Formula	System	Functional	Remark	C 1s core-level shift (CLS) from the C site with 3 H and one Si as nearest neighbors in an isolated DMATMS molecule [eV]
amorphous Al2O3 surface with OH at an areal density of 7.2 nm⁻²	C atom (in C3H9Si; bonded to 3 H and Si; one of 3 alike) of the adsorbed product of the step O-H* + SiMe3(NMe2) → O-SiMe3* + HNMe2, coverage 0.90 per nm²	PBEsol ΔSCF on r²SCAN+rVV10 geometries	not checked against measurements; one small patch, and a learned potential made the glass; the surface is metastable, as it has a lower form; the product may have lower forms	-1.12